[DFT (LDA)] hexagonal InSe (space group P6_3/mmc, #194), initialized in the wurtzite phase: calculated bandgap energy = 0.00 eV; vs experimental value: InSe (γ, R3m): band gap 1.25 eV (single crystal, 298 K, PL peak energy, exfoliated multilayer flake about 20 nm thick, photoluminescence)
[DFT (PBEsol)] rhombohedral SrSn2As2 (space group R-3m, #166), ε_biax = -0.8% in the (0001) plane: calculated bandgap energy = 0.00 eV